Simulation summary

Formula, Symmetry, System, Theory, Remark, Result
"Si(111), with one H on each top Si atom", -, "etch step (*Si)SiH(OH)2 + HF(g) + H2O(g) → *SiH + H2O(g) + SiHF(OH)2(g) (HF breaking the last Si-Si back bond, with H2O as the proton's relay), 1.15 nm² cell", transition-state theory on HSE06-D3(BJ)//r2SCAN+rVV10, r2SCAN+rVV10 missed its lab check on barriers; a lower path may exist, "log10 of the rate constant of crossing the barrier in s⁻¹ (from the adsorbed state, 25 °C) -19.3; log10 of the rate constant of crossing the barrier in s⁻¹ (from the adsorbed state, 250 °C) -6.1; log10 of the rate constant of crossing the barrier in s⁻¹ (from the adsorbed state, 600 °C) 0.9"
cation–anion co-doped tetragonal HfO2 (P42/nmc) with Sc on 6.25% of cation sites and F on 3.12% of anion sites, -, "stress-free, one quasi-random Hf30Sc2O62F2 cell", PBEsol, not checked against measurements, calculated band gap (counting any defect levels) 4.6 eV
am-SiO2 with a surface concentration of 4.1 Si-CH3 moieties per nm², -, "C atom (bonded to 3 H and Al; one of 2 alike) of intact adsorbed AlMe2Cl, coverage 0.69 per nm²", HSE06 ΔSCF on r2SCAN+rVV10 geometries, "not checked against measurements; one small patch, and a learned potential made the glass", core-level C 1s binding-energy shift (relative to C bonded to 3 H and Al in gaseous AlMe2Cl) -2.08 eV
low-density a-InGaZnO4 model with ρ = 4.75 g·cm⁻³, -, "Ga atom (bonded to 4 O at 1.83 to 1.88 Å), defect-free, quenched sample 8", r2SCAN, such values missed their lab check; a learned potential made the glass, quadrupole coupling C_Q of ⁷¹Ga -11.3 MHz; field-gradient asymmetry η 0.14
β-Si3N4(0001) surface terminated with 6.0 NH2 and 6.0 NH per nm², -, "band of the bend of NH bonded to two Si (one mode per cell) at the reacting site after the step N-MoF5* + N2H4 → N-MoF4(NHNH2)* + HF (earlier: MoF6 binds at N-H and loses F as HF; one surface proton had also moved), 1.5 nm² cell", rev-vdW-DF2, not checked against measurements; the product may have lower forms, "infrared intensity (per cell, field normal to the surface) 3.0 km/mol"
gaseous Zn(NCO)2, -, name: bis(isocyanato)zinc, binary-encounter-Bethe (BEB) theory on Hartree-Fock orbitals with an ωB97M-V threshold, not checked against measurements, total electron-impact ionization cross section at 12 eV 0.156 Å²; total electron-impact ionization cross section at 15 eV 0.948 Å²; total electron-impact ionization cross section at 20 eV 2.50 Å²; total electron-impact ionization cross section at 30 eV 5.68 Å²; total electron-impact ionization cross section at 50 eV 8.94 Å²; total electron-impact ionization cross section at 70 eV 10.2 Å²
OSG (SiCOH) with two methyl groups per three Si atoms (modeled as Si27C18O45H54), -, "reaction Si-O + HF → Si-F + H-O of one molecule with one Si-O bond, at one 1.64 Å bond picked for a low transition state, with the attacked Si bonded to 3 O and 1 C, and the leaving O to 2 Si at an angle of 127° to the bond, at the transition state", r2SCAN+rVV10, the glass is a bond-switching model, imaginary wavenumber with the rest of the glass held still 320 cm-1; distance from the attacked Si to the leaving O 1.80 Å; distance from the attacked Si to the molecule's F 1.99 Å; distance from the molecule's F to the transferred H 1.32 Å; distance from the leaving O to the transferred H 1.08 Å
"amorphous Si2N2O (1.7 NH2/nm², 3.4 OH/nm², 3.4 NH/nm²)", -, "MoCl5 adsorbed on a full inhibitor layer of (dimethylamino)trimethylsilane (bound by SiMe3(NMe2) + H* → SiC3H9* + C2H7N; 2.5 per nm²), less one molecule per cell,, 1.18 nm² cell", transition-state theory on HSE06-D3(BJ)//r2SCAN+rVV10, not checked against measurements; its electronic state is in doubt; one patch of a glass that a learned potential made; the slab has a lower form; with estimated vibrations, Arrhenius activation energy of molecular desorption (400 °C) 0.60 eV; log10 of the rate constant of molecular desorption in s⁻¹ (250 °C) 10.7; log10 of the rate constant of molecular desorption in s⁻¹ (400 °C) 12.0; log10 of the rate constant of molecular desorption in s⁻¹ (550 °C) 12.8
La-substituted wurtzite GaN (4.17% cation-site substitution), -, "stress-free, one quasi-random Ga46La2N48 cell", r2SCAN+rVV10, -, mean Born effective charge of Ga (perpendicular to c) 2.65 e; mean Born effective charge of Ga (along c) 2.78 e; mean Born effective charge of La (perpendicular to c) 3.89 e; mean Born effective charge of La (along c) 4.11 e; mean Born effective charge of N (perpendicular to c) -2.70 e; mean Born effective charge of N (along c) -2.83 e
a-InGaO (In:Ga = 1:1), -, "O atom (bonded to 2 In and 2 Ga; 2.73 Å from the defect) at an O vacancy holding one H (charge +1; as H on metal; the missing O was bonded to 1 In and 2 Ga; nearest metals Ga at 1.8 Å, Ga at 2.2 Å, In at 2.5 Å, Ga at 2.8 Å and In at 3.6 Å)", HSE06 on r2SCAN geometries, such values missed their lab check; a learned potential made the glass, quadrupole coupling C_Q of ¹⁷O -3.06 MHz
monoclinic ZrO2, P21/c, "nearest-neighbor Si_Zr–H_i pair, charge +1", r2SCAN, such values missed their lab check, initial-state O 1s binding-energy shift from the perfect crystal (one atom 1.2 Å from the defect's centre) 0.65 eV; initial-state O 1s binding-energy shift from the perfect crystal (one atom 1.9 Å from the defect's centre) 0.78 eV; initial-state O 1s binding-energy shift from the perfect crystal (mean over 2 atoms 2.2 Å from the defect's centre) 0.68 eV; initial-state O 1s binding-energy shift from the perfect crystal (one atom 2.5 Å from the defect's centre) -0.29 eV; initial-state O 1s binding-energy shift from the perfect crystal (one atom 2.6 Å from the defect's centre) 0.76 eV; initial-state O 1s binding-energy shift from the perfect crystal (one atom 2.7 Å from the defect's centre) -0.39 eV
Sc-doped monoclinic ZrO2 (P21/c) with Sc on 18.8% of cation sites and charge-compensating vacancies on 4.69% of O sites, -, "stress-free, one quasi-random Zr26Sc6O61 cell", r2SCAN+rVV10, -, mean Bader charge of Sc 2.11 e; mean Bader charge of Zr 2.67 e; mean Bader charge of O -1.35 e
Ir, Fm-3m, "free-standing [110] NW (diameter 1.69 nm), 43 atoms per repeat", r2SCAN, -, share of the bulk's bonds lost in the ideal cut (bonds of up to 3.27 Å) 14 %; share of undercoordinated atoms in the ideal cut 47 %
a-GaZnO (Ga:Zn = 2:1), -, "Zn atom (neighbours O at 1.85, 1.89 and 1.91 Å; nearest metal Ga at 2.89 Å; 4.3 Å from the defect) at an O vacancy (charge +1; the missing O was bonded to 3 Ga; nearest metals Ga at 1.9 Å, Ga at 2.1 Å, Ga at 2.4 Å, Ga at 2.8 Å and Zn at 3.1 Å)", HSE06 on r2SCAN geometries, not checked against measurements; a learned potential made the glass; the isotropic part lacks core polarization; this form is never the stable one in HSE06, isotropic ⁶⁷Zn hyperfine coupling 16.3 MHz; principal ⁶⁷Zn hyperfine value (smallest in size) 15.7 MHz; principal ⁶⁷Zn hyperfine value (middle in size) 16.1 MHz; principal ⁶⁷Zn hyperfine value (largest in size) 17.1 MHz
sulfur at the asymmetric (10 -6 -4 1)/(8 -6 -2 -9) grain boundary with 70° misorientation in hexagonal close-packed ruthenium, -, "lowest arrangement found, 1.99 solute atoms per nm²", r2SCAN + Landauer transport, this method missed its lab check on pure metals' clean boundaries; the solute changed the boundary's structure, specific resistance added to the clean boundary's 0.031 fΩ m²; specific resistance 0.790 fΩ m²; mean electron reflection probability (incident from the (10 -6 -4 1) grain) 52.6 %; mean electron reflection probability (incident from the (8 -6 -2 -9) grain) 58.3 %; Landauer conductance per area 0.7023 ×10¹⁵ S/m²
ZnO, -, "nearest-neighbor Ag_Zn–H_i pair, charge 0, Cs symmetry, local vibrational mode: the 3rd highest of 4, a bend or wag of H across its bond to O", PBEsol at r2SCAN's lattice, -, harmonic wavenumber 731 cm-1